Compound	Space group	Case	Functional	Remark	Result
Ti3Co2Ir3	P-62m	-3.6% uniaxial strain along [0001]	r2SCAN	-	lowest optical phonon at the zone centre (negative if imaginary) 87.47 cm⁻¹
D019 InNi3	-	-1.6% uniaxial strain along [1-100]	PBEsol	-	lowest optical phonon at the zone centre (negative if imaginary) 86.76 cm⁻¹
tetradymite-type Bi2Te2Se	R-3m	+1.8% shear strain between [11-20] and [1-100]	rVV10	-	lowest optical phonon at the zone centre (negative if imaginary) 35.81 cm⁻¹
BaIn2TeSe3	C2	-	r2SCAN	-	lowest optical phonon at the zone centre (negative if imaginary) 33.18 cm⁻¹; mean electronic relative permittivity 6.054; long-wavelength refractive index (mean over directions) 2.461
AgY2NaSe4	P2/m	at 2 GPa	r2SCAN	-	lowest optical phonon at the zone centre (negative if imaginary) 34.03 cm⁻¹; mean electronic relative permittivity 6.644; long-wavelength refractive index (mean over directions) 2.578
RhCu2	C2/m	-	PBEsol	-	lowest optical phonon at the zone centre (negative if imaginary) 112.4 cm⁻¹
PbLiNO	R3m	-	PET-OMat-S (machine-learned potential)	-	lowest optical phonon at the zone centre (negative if imaginary) 104.8 cm⁻¹; mean lattice thermal conductivity at 300 K 8.863 W/(m K); lattice thermal conductivity across the c axis at 300 K 10.62 W/(m K); lattice thermal conductivity along the c axis at 300 K 5.346 W/(m K); mean lattice thermal conductivity at 300 K with a single isotope of each element 8.895 W/(m K)
Ti2Lu2O7	C2/m	-1.5% uniaxial strain along [001]	HSE06	-	lowest optical phonon at the zone centre (negative if imaginary) 103.9 cm⁻¹
HfGeO4	C2221	-	MACE-MPA-0 (machine-learned potential)	-	lowest optical phonon at the zone centre (negative if imaginary) -50.09 cm⁻¹
Au2BaSiTe3Se	P1	+1.6% uniaxial strain along [100], other dimensions held	HSE06	-	lowest optical phonon at the zone centre (negative if imaginary) 22.58 cm⁻¹
HgMg2SeTe2	Cm	-	r2SCAN	-	lowest optical phonon at the zone centre (negative if imaginary) 33.02 cm⁻¹
TlIrTe2	P-3m1	on the lattice of KIrTe2	HSE06	-	lowest optical phonon at the zone centre (negative if imaginary) 32.08 cm⁻¹
InCaSeS	R3m	-	PET-MAD-S 1.6 (machine-learned potential)	-	lowest optical phonon at the zone centre (negative if imaginary) 66.41 cm⁻¹
Cs5F4Br	C2/m	-	PBEsol	-	lowest optical phonon at the zone centre (negative if imaginary) 32.71 cm⁻¹; mean electronic relative permittivity 2.460; long-wavelength refractive index (mean over directions) 1.568
WSiC2	R3m	-	PET-MAD-S 1.6 (machine-learned potential)	-	lowest optical phonon at the zone centre (negative if imaginary) 174.6 cm⁻¹
AgAu	P-6m2	-	r2SCAN	-	lowest optical phonon at the zone centre (negative if imaginary) 109.5 cm⁻¹
Sc2S	P4/nmm	-	r2SCAN	-	lowest optical phonon at the zone centre (negative if imaginary) 115.8 cm⁻¹
NbOsAs	F-43m	-	PBEsol	-	lowest optical phonon at the zone centre (negative if imaginary) 199.7 cm⁻¹
CGeSi4	P3m1	-	r2SCAN	-	lowest optical phonon at the zone centre (negative if imaginary) 70.85 cm⁻¹
InSBr	C2/m	-	rVV10	-	lowest optical phonon at the zone centre (negative if imaginary) 31.20 cm⁻¹
TlAg2PO4	I-42m	-	PBEsol	-	lowest optical phonon at the zone centre (negative if imaginary) -29.69 cm⁻¹; mean electronic relative permittivity 5.014; long-wavelength refractive index (mean over directions) 2.239
Cu2AlBSe4	I-4	-	PET-OMAD-S (machine-learned potential)	-	lowest optical phonon at the zone centre (negative if imaginary) 64.39 cm⁻¹; mean lattice thermal conductivity at 300 K 4.506 W/(m K); lattice thermal conductivity across the c axis at 300 K 4.376 W/(m K); lattice thermal conductivity along the c axis at 300 K 4.764 W/(m K); mean lattice thermal conductivity at 300 K with a single isotope of each element 4.580 W/(m K)
SnZrTe4	P2/m	-	HSE06+D3(BJ)	-	lowest optical phonon at the zone centre (negative if imaginary) 29.40 cm⁻¹
KVCl3	P63/mmc	-	HSE06	not the ground state	lowest optical phonon at the zone centre (negative if imaginary) -39.10 cm⁻¹